First-principles data

Formula	Symmetry	Functional	Remark	Result
HgZnSSe	R3m	Stillinger-Weber (force field)	-	elastic constant C44 25.63 GPa
BrClTl2	R-3m, rhombohedral	PET-MAD-S 1.6 (machine-learned potential)	-	elastic constant C44 12.67 GPa; Poisson's ratio (Hill average) 0.372; longitudinal speed of sound in a polycrystal 2.086 km/s; transverse speed of sound in a polycrystal 0.942 km/s; elastic Debye temperature 96.51 K
BaCaMoO8W	I-4, tetragonal	PET-OMat-S (machine-learned potential)	-	elastic constant C44 20.60 GPa; highest zone-centre vibration of the computed cell 854.6 cm⁻¹; energy of mixing from BaCaW2O8 and BaCaMo2O8 in the I-4 structure -1.767 meV/atom; Poisson's ratio (Hill average) 0.328; longitudinal speed of sound in a polycrystal 4.232 km/s; transverse speed of sound in a polycrystal 2.140 km/s
Be2Si2TaY	P-3m1, trigonal	PET-OMat-S (machine-learned potential)	-	elastic constant C44 117.8 GPa
GeSi3Sn2	P3m1, trigonal	GGA-PBE	doubtful	elastic constant C44 34.83 GPa; Poisson's ratio (Hill average) 0.226; Vickers hardness (empirical estimate) 6.002 GPa; longitudinal speed of sound in a polycrystal 5.159 km/s; transverse speed of sound in a polycrystal 3.071 km/s; elastic Debye temperature 342.1 K
Ge4STe3	R3m, rhombohedral	GGA-PBEsol	-	elastic constant C44 45.56 GPa; highest zone-centre vibration of the computed cell 231.6 cm⁻¹; energy of mixing from GeTe and GeS in the R3m structure 28.63 meV/atom; Poisson's ratio (Hill average) 0.236; longitudinal speed of sound in a polycrystal 3.788 km/s; transverse speed of sound in a polycrystal 2.227 km/s
CrMnSe2	P-3m1, trigonal	PET-OMat-S (machine-learned potential)	not the ground state	elastic constant C44 30.66 GPa; Poisson's ratio (Hill average) 0.206; longitudinal speed of sound in a polycrystal 3.555 km/s; transverse speed of sound in a polycrystal 2.163 km/s; elastic Debye temperature 267.3 K
CHf2N2Zr	I4mm, tetragonal	PET-OMat-S (machine-learned potential)	-	elastic constant C44 132.6 GPa; Poisson's ratio (Hill average) 0.236; longitudinal speed of sound in a polycrystal 6.337 km/s; transverse speed of sound in a polycrystal 3.726 km/s; elastic Debye temperature 535.3 K
Cd3Mg3S4Se2	P3m1, trigonal	SevenNet-0 (machine-learned potential)	-	elastic constant C44 7.30 GPa; highest zone-centre vibration of the computed cell 336.3 cm⁻¹
CrP2W	P3m1, trigonal	PET-OMat-S (machine-learned potential)	-	elastic constant C44 197.8 GPa; highest zone-centre vibration of the computed cell 453.4 cm⁻¹; Poisson's ratio (Hill average) 0.233; longitudinal speed of sound in a polycrystal 6.373 km/s; transverse speed of sound in a polycrystal 3.760 km/s; elastic Debye temperature 520.3 K
germanium monosulfide (GeS)	R3m, rhombohedral	rev-vdW-DF2	-	elastic constant C44 40.03 GPa; Poisson's ratio (Hill average) 0.232; longitudinal speed of sound in a polycrystal 4.457 km/s; transverse speed of sound in a polycrystal 2.633 km/s; elastic Debye temperature 314.3 K
Ag5Li3	P3m1, trigonal	MACE-MPA-0 (machine-learned potential)	-	elastic constant C44 10.70 GPa
Hf2NiRu	P4/mmm, tetragonal	PET-OMat-S (machine-learned potential)	-	elastic constant C44 58.58 GPa; Poisson's ratio (Hill average) 0.344; longitudinal speed of sound in a polycrystal 4.341 km/s; transverse speed of sound in a polycrystal 2.115 km/s; elastic Debye temperature 277.6 K
CdNiSn2	P-3m1, trigonal	PET-OMat-S (machine-learned potential)	-	elastic constant C44 28.84 GPa; Poisson's ratio (Hill average) 0.306; longitudinal speed of sound in a polycrystal 3.625 km/s; transverse speed of sound in a polycrystal 1.916 km/s; elastic Debye temperature 227.8 K
GeSSe	P3m1, trigonal	RPBE+D3	-	elastic constant C44 9.61 GPa; Poisson's ratio (Hill average) 0.238
HgGa2Te4	I-42m	GGA-PBEsol	-	elastic constant C44 17.58 GPa; Poisson's ratio (Hill average) 0.288; longitudinal speed of sound in a polycrystal 2.906 km/s; transverse speed of sound in a polycrystal 1.585 km/s; elastic Debye temperature 167.5 K
Zn3Si2GeP6	P31m	SevenNet-l3i5 (machine-learned potential)	-	elastic constant C44 25.06 GPa; highest zone-centre vibration of the computed cell 431.1 cm⁻¹; Poisson's ratio (Hill average) 0.317; longitudinal speed of sound in a polycrystal 5.147 km/s; transverse speed of sound in a polycrystal 2.665 km/s; elastic Debye temperature 327.1 K
Ge4S7Se	P3m1, trigonal	PET-OMAD-S+D3(BJ) (machine-learned potential)	-	elastic constant C44 13.28 GPa; highest zone-centre vibration of the computed cell 408.1 cm⁻¹
Ge2NiPd2Ru	P-4m2, tetragonal	PET-OMat-S (machine-learned potential)	-	elastic constant C44 26.65 GPa; Poisson's ratio (Hill average) 0.390; longitudinal speed of sound in a polycrystal 4.601 km/s; transverse speed of sound in a polycrystal 1.955 km/s; elastic Debye temperature 268.5 K
LiNaNbO6Ta	R3, rhombohedral	MACE-MPA-0 (machine-learned potential)	-	elastic constant C44 18.17 GPa; highest zone-centre vibration of the computed cell 769.7 cm⁻¹; Poisson's ratio (Hill average) 0.278; longitudinal speed of sound in a polycrystal 4.596 km/s; transverse speed of sound in a polycrystal 2.550 km/s; elastic Debye temperature 363.3 K
BGaInP3	P3m1, trigonal	PET-OMat-S (machine-learned potential)	-	elastic constant C44 28.61 GPa; Poisson's ratio (Hill average) 0.298; Vickers hardness (empirical estimate) 5.662 GPa; longitudinal speed of sound in a polycrystal 5.621 km/s; transverse speed of sound in a polycrystal 3.017 km/s; elastic Debye temperature 373.5 K
Be2GeLiPb	P4/nmm, tetragonal	PET-MAD-S 1.6 (machine-learned potential)	-	elastic constant C44 17.88 GPa
CoNi3Ag4Cu8	P3m1	EAM (force field)	-	elastic constant C44 27.10 GPa; highest zone-centre vibration of the computed cell 257.1 cm⁻¹; energy of mixing from CoAgCu2 and NiAgCu2 in the P3m1 structure 0.154 meV/atom; Poisson's ratio (Hill average) 0.385; longitudinal speed of sound in a polycrystal 4.198 km/s; transverse speed of sound in a polycrystal 1.815 km/s
HfMoN2	P-6m2	PET-OMAD-S (machine-learned potential)	-	elastic constant C44 56.98 GPa; Poisson's ratio (Hill average) 0.364; longitudinal speed of sound in a polycrystal 5.746 km/s; transverse speed of sound in a polycrystal 2.653 km/s; elastic Debye temperature 385.0 K